Mg2HgTe3 [Cc] | HSE06 hybrid DFT | theoretical minimum direct band gap 2.07 eV